* ZrGa2-type TiAl<sub>2</sub>, +4.5% [100]/[001] shear strain: LDA D(E) averaged from about 0.2 eV below to about 0.2 eV above E<sub>F</sub> 0.435 states/eV per atom, total energy per atom referenced to zero strain 10.17 meV atom⁻¹, shearing stress (τ) 4.810 GPa
* Ca2AgGa in P4/mmm: LDA D(E) averaged from about 0.2 eV below to about 0.2 eV above E<sub>F</sub> 0.621 states/eV per atom
* BaPdSnSi<sub>2</sub> in I4mm: optB88-vdW D(E) averaged from about 0.2 eV below to about 0.2 eV above E<sub>F</sub> 0.375 states/eV per atom
* AuPbBi in P3m1: r²SCAN (remark: doubtful: it relaxed to a cell whose proportions differ from the given one's by over 8%) D(E) averaged from about 0.2 eV below to about 0.2 eV above E<sub>F</sub> 0.342 states/eV per atom, Fermi-surface average of v<sub>F</sub> 7.684 10⁵ m/s
* CaPd<sub>3</sub>B in P4mm, +4.5% [001]/[110] shear strain: PBEsol D(E) averaged from about 0.2 eV below to about 0.2 eV above E<sub>F</sub> 0.381 states/eV per atom, total energy per atom referenced to zero strain 0.658 meV atom⁻¹, shearing stress (τ) 0.326 GPa
* GaSb in R-3m, +2% [0001] uniaxial strain: AM05 D(E) averaged from about 0.2 eV below to about 0.2 eV above E<sub>F</sub> 0.054 states/eV per atom, total energy per atom referenced to zero strain 3.019 meV atom⁻¹, uniaxial stress (tension positive) 1.772 GPa
* Cr<sub>4</sub>N in Cmmm, under an applied pressure of 5 GPa: WC D(E) averaged from about 0.2 eV below to about 0.2 eV above E<sub>F</sub> 1.034 states/eV per atom
* Sr<sub>2</sub>GaAl in R3m: HISS D(E) averaged from about 0.2 eV below to about 0.2 eV above E<sub>F</sub> 0.375 states/eV per atom